CaCr2S4 (P2/m), spins up-up-down | SOGGA11-X | net magnetization 0.29 μB/atom
tetragonal Au5Pd4 (No. 139) | EAM (force field) | incompressibility 175 GPa